Compound & Symmetry & Case & Method & Surface energy γ [J/m2] \\
\hline
calcium ruthenium iridium silicide (CaRuIrSi$_2$) & I$\bar{4}$m2 & (001) surface & DFT-r2SCAN & 1.18 \\